Li2Cu5S5 in C2, (10-2) slab
functional: GGA-PBEsol
E_surf: 0.48 J/m²

LiSbO2 in Pbcn
functional: HSE06
theoretical energy gap: 4.13 eV